Simulation summary

| Crystal | Symmetry | Theory | Formation energy [eV/atom] |
|---|---|---|---|
| Sn(OH)Cl3·3H2O | P2_1/c | r2SCAN+rVV10 | -1.19 |
| Cu1 F6 In1 Rb1 | Imma | r2SCAN+U | -2.57 |